Simulation summary

ordered LiTa₀.₅Nb₀.₅S₃ [R3]; RPBE; hole mass (harmonic mean over directions): 0.831 m_e
hafnium tungsten titanium carbide HfWTi₃C₅ [R3m]; GGA-PBEsol; volume: 10.4 Å³ per atom
YAlO₃ (yttrium orthoaluminate) [R32], -1.2% [1-100] uniaxial strain; r²SCAN; lowest optical phonon at the zone centre (negative if imaginary): 125.4 cm⁻¹
w-BN [P63mc], +0.8% biaxial strain in the (11-20) plane; PET-OMAD-S (machine-learned potential); energy relative to the unstrained cell: 2.189 meV/atom; mean in-plane stress, positive in tension: 7.366 GPa
ZnSnO₃ (zinc metastannate) [R3c], +3% (0001) biaxial strain; PBE+D3(BJ); energy relative to the unstrained cell: 20.36 meV/atom; mean in-plane stress, positive in tension: 9.190 GPa
barium aluminum titanium oxide BaAl₂TiO₆ [R32]; vdW-DF (remark: doubtful: it includes the strain energy of another functional's geometry); formation energy: -2.91 eV per atom
Ga2AlBP4 [Pm], -3% biaxial strain in the (001) plane; RPBE+D3; energy relative to the unstrained cell: 22.57 meV/atom; mean in-plane stress, positive in tension: -6.764 GPa
Zn₆SeS₂Te₃ [P31m], +1.6% (0001) biaxial strain; HSE06@PBE; calculated smallest direct gap: 1.188 eV